crystal & symmetry & system & method & average volume per atom [Å³/atom] \\
\hline
tetragonal Au₂PdIn & I-4m2, #119 & - & WC & 17.3 \\
Pt2Ni3 & R-3m & - & EAM (force field) & 12.3 \\
rhombohedral Ta₂W₃Ru₂ & R-3m, #166 & - & r2SCAN+SOC & 15.8 \\
hexagonal Be₂Ru & P6₃/mmc, #194 & - & DFT-LDA & 9.2 \\
trigonal SiGe & P-3m1, #164 & +1.5% biaxial strain parallel to (0001) & HSE & 21.9 \\
monoclinic CaV₂O₆ (calcium metavanadate) & C2/m, #12 & - & GGA-PBEsol & 14.5 \\
HfTeH2 & R3m & - & GGA-PBEsol & 13.3 \\
trigonal Sr₃SSe₂ & P-3m1, #164 & P = 0.5 GPa & r²SCAN & 29.4 \\